[hybrid DFT (HSE06)] Mn3Cu4Ge2, (10-10)-oriented film, ≈12-Å-thick layer with the outermost Cu substituted by Au, indices in the ordered crystal's lattice basis: density of states within about 0.2 eV of the Fermi level = 0.285 states/eV per atom, spin polarisation near the Fermi level = -12.49 %, largest spin moment on one atom = 4.111 μB
[MS-B86bl] Y3BiTe2 (C2/m), (010) surface, 13.0 Å film: density of states within about 0.2 eV of the Fermi level = 0.603 states/eV per atom